Calculated properties

| formula | symmetry | theory | incompressibility [GPa] |
|---|---|---|---|
| HoPt7 | Fm-3m | DFT (r2SCAN) | 227 |
| Ni5Ge2 | P63cm, #185 | DFT (PBEsol) | 203 |